DFT results

Zr2VSe6 (space group R-3) / PBEsol+DMFT / largest lasting moment of a d shell in the paramagnet: 1.301 μB / largest instantaneous moment of a d shell: 2.068 μB / mass enhancement of the quasiparticles: 2.111
BaSr3Ca2Tc2O12 (space group P-4) / PBEsol+DMFT / largest lasting moment of a d shell in the paramagnet: 0.718 μB / largest instantaneous moment of a d shell: 1.752 μB / mass enhancement of the quasiparticles: 1.649
Ti-Zn compound TiZn6 (space group R-3m), (0001) surface, d_slab = 6.9 Å / PBEsol+DMFT / largest lasting moment of a d shell in the paramagnet: 0.373 μB / largest instantaneous moment of a d shell: 1.815 μB / mass enhancement of the quasiparticles: 1.167
hafnium molybdenum silicide HfMoSi4 (space group P4/mmm) / PBEsol+DMFT / largest lasting moment of a d shell in the paramagnet: 0.060 μB / largest instantaneous moment of a d shell: 1.691 μB / mass enhancement of the quasiparticles: 1.020
zirconium titanium niobium nitride ZrTi4NbN6 (space group P2/m), neutral antisite niobium on the titanium sublattice (site 1 of 2), calculated in a cell of 24 atoms / PBEsol+DMFT / largest lasting moment of a d shell in the paramagnet: 0.097 μB / largest instantaneous moment of a d shell: 1.602 μB
Cr-Fe-Rh compound CrFeRh14 (space group P4/mmm) / PBEsol+DMFT / largest lasting moment of a d shell in the paramagnet: 2.415 μB / largest instantaneous moment of a d shell: 2.750 μB
CrB-type NiB / PBEsol+DMFT / largest lasting moment of a d shell in the paramagnet: 0.028 μB / largest instantaneous moment of a d shell: 1.055 μB
Ru-Cu-Al compound RuCuAl (space group F-43m), molybdenum atom occupying a ruthenium lattice site, 6.25% Mo substitution / PBEsol+DMFT / largest lasting moment of a d shell in the paramagnet: 0.649 μB / largest instantaneous moment of a d shell: 1.927 μB
titanium tantalum telluride TiTa2Te4 (space group C2/m), (110) surface, d_slab = 6.9 Å / PBEsol+DMFT / largest lasting moment of a d shell in the paramagnet: 0.991 μB / largest instantaneous moment of a d shell: 1.829 μB / mass enhancement of the quasiparticles: 1.652
calcium manganese germanide Ca2MnGe2 (space group C2/m), neutral hydrogen interstitial, calculated in a cell of 30 atoms / PBEsol+DMFT / largest lasting moment of a d shell in the paramagnet: 3.160 μB / largest instantaneous moment of a d shell: 3.380 μB
HfZrVTe2Se4 (space group P1) / PBEsol+DMFT / largest lasting moment of a d shell in the paramagnet: 1.518 μB / largest instantaneous moment of a d shell: 2.216 μB / mass enhancement of the quasiparticles: 2.332
L12-ordered Fe3Pt, silicon atom occupying a platinum lattice site, 1 out of 8 / PBEsol+DMFT / largest lasting moment of a d shell in the paramagnet: 1.905 μB / largest instantaneous moment of a d shell: 2.454 μB
Mn-Fe-Co-Ni compound MnFe2Co8Ni (space group Cmm2), (010) surface, d_slab = 10.5 Å / PBEsol+DMFT / largest lasting moment of a d shell in the paramagnet: 2.615 μB / largest instantaneous moment of a d shell: 3.028 μB
Sr-Co-Ga compound SrCo2Ga2 (space group I4/mmm), (100) surface, d_slab = 4.1 Å / PBEsol+DMFT / largest lasting moment of a d shell in the paramagnet: 0.771 μB / largest instantaneous moment of a d shell: 1.516 μB / mass enhancement of the quasiparticles: 2.294
cesium titanium telluride CsTiTe2 (space group C2/c) / PBEsol+DMFT / largest lasting moment of a d shell in the paramagnet: 0.790 μB / largest instantaneous moment of a d shell: 1.658 μB
Fe5Al8 (space group I-43m), Ti substituting for Fe (12-fold site), 1 in 10 / PBEsol+DMFT / largest lasting moment of a d shell in the paramagnet: 1.466 μB / largest instantaneous moment of a d shell: 2.164 μB